DFT results

crystal & space group & method & result \\
\hline
PtCoSc$_2$ & #123 & r²SCAN & magnetic moment per atom 0.2 μB/atom \\
ZnLi$_2$H$_4$ & #62 & r²SCAN & effective electron mass in the b direction 0.37 m₀; electron effective mass along a 0.39 m₀; electron effective mass along c 0.70 m₀ \\